At the DD-PBE0 level, BiCaSe$_{2}$Br (C2/m) (+1.5% biaxial strain in the (001) plane) shows a theoretical energy gap of 2.25 eV.
According to PET-OMAD-S+D3(BJ) (machine-learned potential), Zn$_{3}$Mg$_{3}$Se$_{4}$Te$_{2}$ (P3m1) (remark: without LO-TO splitting) has a top zone-centre optical mode of 337 1/cm.
At the vdW-DF-C09 level, Lu$_{4}$PAsSb$_{2}$ (P2/m) shows an electronic density of states near the Fermi level (within about 0.2 eV) of 0.157 states/eV per atom.
At the PBEsol level, the niobium gallium carbide Nb$_{2}$GaC (R$\bar{3}$m) shows an atomic volume of 14.3 Å³/atom.
According to PBEsol, the iron bismuth oxide FeBi$_{2}$O$_{6}$ (Pnnm) (at 20 GPa) (remark: doubtful) has an atomic volume of 11.4 Å³/atom.
According to rev-vdW-DF2, As$_{2}$S$_{2}$Se (R$\bar{3}$m) has an atomic volume of 21.3 Å³/atom.
At the PBEsol level, DyPtSb (I-4m2) (at 6 GPa) shows an electronic density of states near the Fermi level (within about 0.4 eV) of 1.745 states/eV per atom and a largest on-site spin moment of 4.730 Bohr magnetons.
Measurements on Kr (solid, Fm-3m) find a refractive index of 1.367 (at 589 nm, 67 K). At the r²SCAN+rVV10 level, Kr (P63/mmc) shows an E$_{onset}$ (α = 10 μm⁻¹) of 8.637 eV, a R at 589 nm of 3.639 %, a RI at 589 nm of 1.471, an optical extinction coefficient at a wavelength of 589 nm of 0.000, a RI at 193 nm of 1.591 and an optical extinction coefficient at a wavelength of 193 nm of 0.000.
According to PET-OMat-S (machine-learned potential), ScYC$_{3}$N$_{6}$ (Cm) has an atomic volume of 12.1 Å³/atom.
According to r²SCAN, Zn$_{3}$Hg$_{3}$S$_{2}$Se$_{4}$ (P3m1) has a B$_{0}$ of 59 GPa.
At the LDA level, NbHf$_{3}$C$_{2}$Si$_{2}$ (P$\bar{6}$m2) shows an electronic density of states near the Fermi level (within about 0.4 eV) of 0.393 states/eV per atom.
According to r²SCAN+D3(BJ), C7H4Cl2O (P21) (at 2 GPa) has a theoretical energy gap of 2.56 eV.
According to LDA, the Au-Li compound Au$_{8}$Li (I4/mmm) has an atomic volume of 16.2 Å³/atom.
At the r²SCAN+D3(BJ)-ATM level, vacancy-ordered double perovskite Rb2PtCl6 (Fm-3m) shows a m$_{e}$* of 0.70 m_e.
At the PET-OMat-S (machine-learned potential) level, Sr2Ti2Sb2OF2 (I4/mmm) shows a lowest ω$_{opt}$(Γ) (< 0 if imaginary) of 67.59 1/cm.
At the PBEsol level, Fe3AlN4 (R3m) (-1.2% biaxial strain in the (0001) plane) shows a (0001) out-of-plane strain of 1.538 %.